Calculated properties

## silicon (Si), Zn–Sb complex (Zn_Si–Sb_Si), charge 0, spin 1/2, about Cs symmetry, nucleus: Si with 4 Si at 2.36 to 2.37 Å, 3.81 Å from the atom with the most spin, mean of 2 alike
HSE06 results
remark: probably depends on the cell's size; the isotropic part lacks core polarization
²⁹Si principal hyperfine coupling constant (smallest in magnitude): -6.08 MHz
²⁹Si hyperfine parameter A2 (principal values ordered by magnitude): -6.63 MHz
silicon-29 hyperfine interaction along the principal axis of strongest coupling: -19.6 MHz